{"compound": "KRb2BP2", "space_group": "I4/mmm", "method": "DFT (PBEsol)", "remark": "doubtful", "average high-frequency dielectric constant": 4.350, "zero-frequency electronic refractive index (directional average)": 2.086}
{"compound": "Pb3CaBa2S6", "space_group": "C2/m", "method": "DFT (PBEsol)", "average high-frequency dielectric constant": 7.714, "zero-frequency electronic refractive index (directional average)": 2.777}
{"compound": "Au3KCs2Br6", "space_group": "C2/m", "method": "r2SCAN meta-GGA", "average high-frequency dielectric constant": 2.320, "zero-frequency electronic refractive index (directional average)": 1.523}
{"compound": "Ti2CaSrN4", "space_group": "P4mm", "method": "r2SCAN+D3(BJ)-ATM", "remark": "doubtful", "average high-frequency dielectric constant": 7.370, "zero-frequency electronic refractive index (directional average)": 2.715}
{"compound": "BaLa2O4", "space_group": "Fd-3m", "method": "r2SCAN meta-GGA", "average high-frequency dielectric constant": 3.713, "zero-frequency electronic refractive index (directional average)": 1.927, "optical anisotropy Δn (ne − no)": 0.000}
{"compound": "Bi2Zn3Ca3SbH3", "space_group": "R3", "method": "r2SCAN meta-GGA", "average high-frequency dielectric constant": 11.88, "zero-frequency electronic refractive index (directional average)": 3.447}
{"compound": "AlLuY2O6", "space_group": "R-3", "method": "DFT (PBEsol)", "average high-frequency dielectric constant": 4.326, "zero-frequency electronic refractive index (directional average)": 2.080, "optical anisotropy Δn (ne − no)": -0.148}
{"compound": "GaTlFr2Cl6", "space_group": "Fm-3m", "system": "on the lattice of Fr2TlInCl6", "method": "AK13", "average high-frequency dielectric constant": 2.678, "zero-frequency electronic refractive index (directional average)": 1.637, "optical anisotropy Δn (ne − no)": 0.000}